At the PBEsol level, Na2CaCl4 in C2/m shows a computed band gap Eg of 5.0 eV.